HfTiAuN (Cmcm) | PET-MAD-S 1.6 (machine-learned potential) | heat of formation -1.30 eV/atom
InRhF₆ (C2/m), sheet, 1 layer | SCAN (remark: doubtful: it includes the strain energy of another functional's geometry) | heat of formation -2.22 eV/atom
MoW₃Te₈ (Imm2) | r²SCAN+rVV10 | heat of formation -0.14 eV/atom
Ag2Zn4AlGaSe8 (Amm2) | DFT-LDA (remark: doubtful: it includes the strain energy of another functional's geometry) | heat of formation -0.55 eV/atom
Cu₂HgSiS₄ (I4̄2m) | DFT-LDA | heat of formation -0.53 eV/atom
IrRhZnSn (F-43m) | MACE-MPA-0 (machine-learned potential) | heat of formation -0.33 eV/atom
Fe₆PtPdNi₄ (P4mm) | r2SCAN meta-GGA (remark: doubtful: it includes the strain energy of another functional's geometry) | heat of formation -0.10 eV/atom
Pt₂B (Pnnm) | vdW-DF3-opt1 (remark: doubtful: it includes the strain energy of another functional's geometry) | heat of formation -0.25 eV/atom
PtV2Se6 (C2/m), sheet, 1 layer | r2SCAN meta-GGA (remark: doubtful: it includes the strain energy of another functional's geometry) | heat of formation -0.67 eV/atom
PtCu₂Ni₄ (P1̄) | N12 (remark: doubtful: it includes the strain energy of another functional's geometry) | heat of formation -0.03 eV/atom
FeCo2B (Pnma) | MACE-MPA-0 (machine-learned potential) | heat of formation -0.22 eV/atom
V₈Mo₄Cr (C2/m) | HSE06 hybrid DFT (remark: doubtful: it includes the strain energy of another functional's geometry) | heat of formation -0.01 eV/atom
K₃YCl₆ (R3̄) | WC | heat of formation -2.18 eV/atom
In3Ga5N4As4 (P3m1) | SevenNet-0 (machine-learned potential) | heat of formation 0.04 eV/atom
Hf2AlN MAX phase (P63/mmc) | r²SCAN+SOC (remark: doubtful: it includes the strain energy of another functional's geometry) | heat of formation -1.17 eV/atom
Hf2Zr2S5O (Cm) | MS-PBEl (remark: doubtful: it includes the strain energy of another functional's geometry) | heat of formation -1.76 eV/atom